According to DFT-r2SCAN, bilayer manganite Sr<sub>2</sub>NdMn<sub>2</sub>O<sub>7</sub> (remark: 4f moments left out; the magnetic order is undecided) has a net spin moment of 0.6 μB/atom.

At the DFT-r2SCAN level, Rb<sub>3</sub>Mo<sub>15</sub>Se<sub>17</sub> (P6<sub>3</sub>/m) shows a net spin moment of 0.0 μB/atom.

According to DFT-r2SCAN, ReTeSe (F-43m) has an E<sub>form</sub> of -0.3 eV/atom.

At the HSE06+D3 level, HgIn<sub>2</sub>SnP<sub>4</sub> (I-42m) shows a V/N of 25 Å^3/atom.

According to r2SCAN+rVV10, the (0001) surface of KPrTe2 (R-3m) has a surface energy γ of 0.5 J/m^2.

At the DFT-HSE06 level, Cs<sub>6</sub>SI<sub>4</sub> (R-3c) shows a theoretical band gap E<sub>g</sub> of 3.0 eV.

According to DFT-r2SCAN, the (210) surface of K3AsSe3 (P213) has a surface energy γ of 0.3 J/m^2.

According to DFT-r2SCAN, Bi<sub>3</sub>AsSe<sub>3</sub> (P2<sub>1</sub>/m) has an E<sub>form</sub> of -0.3 eV/atom.

According to DFT-PBEsol, La<sub>5</sub>InSe<sub>4</sub> (I4/m) has a net spin moment of 0.0 μB/atom.

According to DFT-HSE06, BaCu<sub>2</sub>SnSe<sub>4</sub> (Ama2) has a net spin moment of 0.0 μB/atom.

At the DFT-r2SCAN level, LiSc<sub>3</sub>Ru<sub>2</sub> (P-3m1) shows a net spin moment of 0.0 μB/atom.

At the r2SCAN+rVV10 level, Ag<sub>2</sub>MgGeTe<sub>4</sub> (I-4) shows a V/N of 31 Å^3/atom.